DFT results

Within EAM (force field), CoPt2Ni (Pmmm) (remark: without LO-TO splitting) is found to have a highest phonon wavenumber at q = 0 (without LO–TO splitting) of 245 cm^-1.
TiMoCo4 (F-43m) was studied in PET-OMat-S (machine-learned potential) (remark: without LO-TO splitting), where its highest phonon wavenumber at q = 0 (without LO–TO splitting) equals 377 cm^-1.
Within SevenNet-0 (machine-learned potential), RuNiGe2 (P4/mmm) (remark: without LO-TO splitting) is found to have a highest phonon wavenumber at q = 0 (without LO–TO splitting) of 188 cm^-1.
Within SevenNet-0 (machine-learned potential), NiAl2 (P-3m1) (under biaxial strain of +1.5% in the (0001) plane, other dimensions fixed) (remark: without LO-TO splitting) is found to have a highest phonon wavenumber at q = 0 (without LO–TO splitting) of 369 cm^-1.